Calculated properties

r²SCAN+rVV10 gives Rb2In2As2O in C2/m a ρ_calc of 4.98 g/cc, a signed distance to the hull of all other phases (positive above) of -20 meV per atom and a cohesive energy of 3.20 eV atom⁻¹.